| compound | symmetry | theory | remark | result |
|---|---|---|---|---|
| tetragonal PbHfO<sub>2</sub>S | P4/mmm | r2SCAN | doubtful | hole mass (harmonic mean over directions) 0.294 m_e |
| orthorhombic Hf<sub>3</sub>WO<sub>8</sub> | Cmmm | PBE | - | volume 12.4 Å³/atom |